Simulation summary

hexagonal WVRu6 (space group P-6m2, #187) by PET-MAD-S 1.6 (machine-learned potential) -> bulk modulus 248 GPa
trigonal TaNb2Si2C5 (space group P3m1, #156) by MS-PBEl -> volume 12.7 Å³ per atom
trigonal Al3N2Sb (space group P3m1, #156) by r2SCAN meta-GGA -> lowest optical phonon at the zone centre (negative if imaginary) 47.49 cm⁻¹
hexagonal AlZr6Sn (space group P-6m2, #187) by DFT (PBEsol) -> formation energy -0.36 eV per atom